{"compound": "AlSc2N3", "space_group": "No. 12", "system": "44% unlike-species pairs, C2/m ordering", "method": "DFT-LDA", "calculated bandgap [eV]": 0.25}
{"compound": "HfSi", "space_group": "No. 65", "system": "lattice fixed to that of TiSi", "method": "GGA-PBEsol", "calculated bandgap [eV]": 0.00}
{"compound": "GeBiSbTe4", "space_group": "No. 160", "system": "under biaxial strain of -0.5% in the (0001) plane", "method": "rev-vdW-DF2", "calculated bandgap [eV]": 0.29, "experiment": "unstrained GeBiSbTe4 (trigonal, R-3m): band gap 0.2 eV"}
{"compound": "Nb8CN7", "space_group": "C2/m", "system": "+1% uniaxial strain along [100], other dimensions held", "method": "GGA-PBEsol", "calculated bandgap [eV]": 0.00}
{"compound": "SnSi2CGe2", "space_group": "No. 44", "system": "+1.6% axial strain in the [010] direction", "method": "MS2", "calculated bandgap [eV]": 0.21}
{"compound": "InGaO3", "space_group": "No. 161", "method": "HSE06@PBE", "calculated bandgap [eV]": 3.31, "experiment": "InGaO3 (β-Ga2O3 type, C2/m): band gap 3.3 eV (approximate)"}
{"compound": "NbWV2O8", "space_group": "No. 35", "method": "GGA-PBEsol", "calculated bandgap [eV]": 0.00}
{"compound": "SrTiO3", "space_group": "No. 38", "method": "HSEsol", "calculated bandgap [eV]": 3.27, "experiment": "SrTiO3 (cubic perovskite, Pm-3m): band gap 3.3 eV (indirect, approximate)"}